Simulation summary

Task: estimate the HSE06 ΔSCF on r2SCAN geometries result for a Zn atom (neighbours O at 1.93, 1.95 and 1.98 Å; H at 1.70 Å; nearest metal Ga at 3.07 Å; 1.7 Å from the defect) at an O vacancy holding two H (charge 0; as two H on metals; the missing O was bonded to 2 In and 1 Zn; nearest metals In at 2.0 Å, Zn at 2.1 Å, In at 2.1 Å, Zn at 3.6 Å and Zn at 3.6 Å) in InGaZnO4 (amorphous, low density, 5.53 g/cm³) (remark: not checked against measurements; a learned potential made the glass).
Answer: core-level Zn 2p binding-energy shift (relative to its element's mean in the defect-free film) 0.10 eV